Simulation summary

According to r²SCAN, YAg5 [F-43m] (remark: without LO-TO splitting) has a highest zone-center phonon of 253 cm⁻¹. At the OFR2 level, Ta2TiVSi4 [Pmm2] shows a density of states within about 0.2 eV of the Fermi level of 0.462 states/eV per atom. According to HSE06, TiGaSi [Cmcm] (at 9 GPa) has a volume of 14.0 Å³ per atom. At the HSE06+D3(BJ) level, AsN2F5 [Immm] shows an electron effective mass of 1.36 electron masses. At the optPBE-vdW level, RuIn3 [P42/mnm] shows a volume of 23.4 Å³ per atom. At the DD-RSH-CAM level, LiBSiS4 [I-4] shows a calculated band gap of 4.60 eV. At the revM11 level, CdGaSbSe [R3m] shows a calculated smallest direct gap of 4.977 eV. According to r²SCAN, Co4Rh [I4/m] (-1% biaxial strain in the (001) plane) has a strain normal to the (001) plane of 1.341 %. At the GGA-PBEsol level, CN [Pnnm] (+1% biaxial strain in the (010) plane, other dimensions held) shows an energy relative to the unstrained cell of 3.911 meV/atom and a mean in-plane stress, positive in tension of 10.63 GPa. At the GGA-PBEsol level, YSc2In2N5 [R-3m] shows a long-wavelength refractive index (mean over directions) of 3.042. At the r²SCAN level, VSe2 [Pbca] (on the lattice of HfSe2) shows a mean distance to the nearest neighbour of 2.480 Å and a mean distance from the V site to its 7 nearest neighbours of 2.687 Å. At the HSE06 level, Mg5Ag [R32] (on the lattice of Mg5In) shows a calculated band gap of 0.00 eV. At the GFN1-xTB (tight binding) level, NbWSSe3 [P3m1] (at 4 GPa) shows a volume of 16.8 Å³ per atom. At the HSE06 level, ordered Hg0.2Zn0.8Te [I-4m2] (at 2 GPa) shows a lowest optical phonon at the zone centre (negative if imaginary) of 25.72 cm⁻¹. At the r2SCAN+rVV10 level, CaN2 [I4/mmm] shows a density of states within about 0.2 eV of the Fermi level of 0.430 states/eV per atom and a mean Fermi velocity of 5.631 10⁵ m/s. At the LDA level, SrMg2Zr3N6 [C2/m] shows a formation energy of -1.63 eV per atom. At the GGA-PBEsol level, In2TlAl2Sb5 [Imm2] (at 3 GPa) shows a volume of 30.8 Å³ per atom. At the HSE06 level, Mg4ZnGa [I422] shows a bulk modulus of 47 GPa. At the DD-r2SCANH level, ordered Sc0.5In0.5N [Pmmn] (-2% uniaxial strain along [001]) shows a calculated band gap of 2.98 eV. At the r²SCAN level, Hf4Nb4ZnIn [Cmmm] shows a density of states within about 0.2 eV of the Fermi level of 0.933 states/eV per atom. According to GW (G0W0@HSE06), Ba2PtO4 [Cmmm] has a calculated band gap of 2.57 eV. According to DD-RSH-CAM, Ca2LaNbO6 [C2/m] has a calculated band gap of 5.71 eV. At the r2SCAN+D3(BJ)-ATM level, TaAu5 [C2/m] (+3% biaxial strain in the (001) plane) shows a density of states within about 0.2 eV of the Fermi level of 0.488 states/eV per atom, an energy relative to the unstrained cell of 16.43 meV/atom and a mean in-plane stress, positive in tension of 4.838 GPa. According to GGA-PBEsol, Sr3In [P4/mmm] (remark: without LO-TO splitting) has a highest zone-center phonon of 102 cm⁻¹. At the rVV10 level, Ga4Al4TeSe7 [P3m1] shows a lowest optical phonon at the zone centre (negative if imaginary) of 13.09 cm⁻¹. At the GGA-PBEsol level, K2GeClBr3 [Immm] (remark: doubtful) shows a mean electronic relative permittivity of 5.200 and a long-wavelength refractive index (mean over directions) of 2.280. At the optB88-vdW level, HgAl4As4Se [R3m] shows an electron effective mass of 0.09 electron masses. According to LDA, Ga3Al2BN6 [P3m1] has a formation energy of -0.96 eV per atom. At the GGA-PBEsol level, V4GaGe [P4/mmm] (+1% biaxial strain in the (001) plane) shows a volume of 13.5 Å³ per atom. According to HSE06, In5GaP5Bi [Pmm2] (remark: doubtful: it includes the strain energy of another functional's geometry) has a formation energy of -0.25 eV per atom. At the HSE06 level, HfNiGa [I4mm] shows a calculated band gap of 0.00 eV. At the r²SCAN level, Cs2MoOBr5 [I4mm] shows a volume of 34.7 Å³ per atom.